HISS predicts that a substitutional Li impurity at the Hf site in monoclinic hafnium dioxide (space group P21/c) (net spin 0 μB at charge -1 and 1 μB at charge -2, in a metastable form at charge -2) (remark: one charge is never the lowest (negative U); one vibration describes it poorly; the host also self-traps holes; from an extrapolated curve; such barriers missed their lab check, and real ones can be far lower) has a Marcus hole-capture barrier, q = -2 of 0.16 eV. HISS gives a complex of the Fe interstitial and the H interstitial in diamond cubic elemental silicon (space group Fd-3m) (net spin 3 μB at charge +2 and 2 μB at charge +1, in a metastable form at charge +2) (remark: other motions may carry the capture; a real capture probably passes through an excited state; such barriers missed their lab check, and real ones can be far lower) a Marcus electron-capture barrier, q = +2 of 0.31 eV.